crystal, symmetry, system, functional, result
Zn3STe2, P3m1, "(11-20) surface, 8.3 Å film", HSE06@PBE, computed energy band gap 2.71 eV
GeTe, -, 2D sheet, PBE, length of lattice vector a 4.246 Å; lattice constant b 4.371 Å; ⟨d_NN⟩ 2.732 Å; thickness between the outermost atoms 3.034 Å; avg. distance from Te to its 3 NNs 2.832 Å
ScMgSe2I, #119, "(100) facet, film thickness 8.5 Å", PBEsol, computed smallest direct gap 0.791 eV
ordered SnS0.5Se0.5, #166, "(11-20) facet, film thickness 4.1 Å", PBEsol, electron affinity (EA) 3.64 eV